KCa4AsO3 (space group P-6m2) by GGA-PBEsol => mean electron effective mass 0.36 m_e
Zn2SO (space group Cm), +4.5% shear strain between [001] and [100] by GLLB-SC => calculated smallest direct gap 2.700 eV